DFT results

UPaRaO6 [P4/nmm]
functional: r²SCAN+U
remark: the magnetic order is undecided
net magnetic moment μ: 0.11 μ_B/atom

Au3Li2Cs3Se4 [P2/m]
functional: r²SCAN+rVV10
net magnetic moment μ: 0.00 μ_B/atom

Mn3N2 [I4/mmm]
functional: DFT (PBE)
net magnetic moment μ: 0.00 μ_B/atom

MnZrAs [Pnma]
functional: r2SCAN meta-GGA
net magnetic moment μ: 0.00 μ_B/atom